{"formula": "PbFe12O19", "sg": "P63/mmc", "xc": "DFT-HSE06", "net magnetization [Bohr magnetons per atom]": 0.62, "lab value": "saturation moment per atom = 0.625 μB (magnetoplumbite)"}
{"formula": "paraelectric SbSI", "case": "at the r2SCAN+rVV10 geometry", "xc": "r²SCAN+rVV10 with independent particles and r²SCAN+rVV10's gap", "optical dielectric constant": 10.4, "lab value": "SbSI (phase not stated): electronic permittivity = 10 (along c, 295 K)"}